First-principles data

AuIrLa₂ [R3̄m] by r2SCAN meta-GGA → density of states at the Fermi level with spin-orbit coupling 0.38 per eV per atom
PdSn₃Sr [I4mm] by r2SCAN meta-GGA → density of states at the Fermi level with spin-orbit coupling 0.35 per eV per atom